{"formula": "Ti at the Σ9 (114)[1-10] symmetric tilt grain boundary in fcc Rh", "case": "substituting for Rh on the boundary plane, one solute atom per 1.23 nm²", "xc": "DFT (r2SCAN)", "remark": "this method missed its lab check", "segregation energy ΔE_seg from a bulk Rh substitutional site (negative if bound) [eV]": -0.05}